Simulation summary

intermetallic V7Rh (I4/mmm) (-3% biaxial strain in the (001) plane) was studied in LDA (remark: doubtful: the average over energy may be far from the value at the Fermi level itself, and can even change the other way), where its average DOS within approximately ±0.2 eV of the Fermi level equals 0.840 states/eV per atom.
Within HSE06, intermetallic CdCu (P4/mmm) is found to have an average DOS within approximately ±0.2 eV of the Fermi level of 0.208 states/eV per atom and a Fermi-surface average of v_F of 17.16 10⁵ m/s.
Within PBEsol, InHfTi2N4 (P2/m) (+4.5% shear strain between [001] and [010]) is found to have an average DOS within approximately ±0.2 eV of the Fermi level of 0.464 states/eV per atom, an E_strain of 9.864 meV atom⁻¹ and a σ_shear of 6.522 GPa.
magnesium scandium oxide (Mg2Sc6O) (Fm-3m) was studied in PBEsol, where its average DOS within approximately ±0.2 eV of the Fermi level equals 1.073 states/eV per atom.
Within v2-sregTM, In2Ga2NAs3 (P3m1) is found to have an average DOS within approximately ±0.2 eV of the Fermi level of 0.133 states/eV per atom.
intermetallic V5Ru2Fe (I4/mmm) was studied in LDA, where its average DOS within approximately ±0.2 eV of the Fermi level equals 0.907 states/eV per atom.
RuCoNiSi6 (Imm2) (at 9 GPa) was studied in r2SCAN, where its average DOS within approximately ±0.2 eV of the Fermi level equals 0.293 states/eV per atom.
Within AM05, TiAg (Pm-3m) (on the lattice of TiRu) is found to have an average DOS within approximately ±0.2 eV of the Fermi level of 1.508 states/eV per atom, a Fermi-surface average of v_F of 2.727 10⁵ m/s, a spin polarization near E_F of 6.20 %, an elastic stiffness c11 of 218.8 GPa, an elastic stiffness c12 of 263.9 GPa and an elastic stiffness c44 of 94.77 GPa.